1. amorphous InGaZnO4, O atom (bonded to 1 In, 1 Ga and 1 Zn; 3.23 Å from the defect) at interstitial H (charge +1; as a hydroxyl; nearest metals Ga at 2.5 Å, Zn at 2.5 Å, Zn at 2.7 Å, Ga at 2.8 Å and Ga at 3.0 Å): r2SCAN (remark: such values missed their lab check; a learned potential made the glass; includes a lasting rearrangement of the glass) quadrupole coupling C_Q of ¹⁷O -3.29 MHz, field-gradient asymmetry η 0.70